DFT results

EAM (force field) run on Fe7Al2 in P-3m1, +1.2% biaxial strain in the (0001) plane finished: volume = 12.6 Å3/atom